Computed values

PdIBr (space group P42/n) by DFT (r2SCAN) -> volume 37 Å³ per atom
BaLa2MnN5 (space group I4/mcm) by DFT (r2SCAN) -> volume 15 Å³ per atom
WMoS4 (space group P-6m2) by vdW-DF-cx -> volume 18 Å³ per atom
La6AgIn3Te14 (space group P3) by DFT (r2SCAN) -> volume 34 Å³ per atom